{"compound": "zirconium silicate", "space_group": "I41/amd, #141", "system": "As interstitial (As_i)", "method": "DFT-r2SCAN", "remark": "the guest may have taken a host atom's site", "net atomic charge of As from Bader analysis, defect charge state +3 [e]": 1.95}